First-principles data

| Formula | Case | Method | Remark | ε(+2/+1) − E_VBM, Si [eV] | ε(+2/0) − E_VBM, Si [eV] |
|---|---|---|---|---|---|
| an O vacancy near the interface of SiO2 on Si(001) (model 2) | 0.2 Å into the amorphous SiO2 from interface 1, at a site bonded to 2 Si | HISS | one site in one model; one charge is only metastable; not converged with the cell's size; the same calculation in HSE06 missed its lab check | -0.15 | -1.00 |